Task: estimate the DFT (r2SCAN) result for H interstitial in amorphous InGaZnO₄ (168-atom sample no. 3) (remark: a learned potential made the glass; not checked against measurements).
Answer: average site energy over all O sites, referenced to the lowest-energy configuration found, q = +1 0.99 eV and std. dev. of E over all O sites, charge state +1 0.38 eV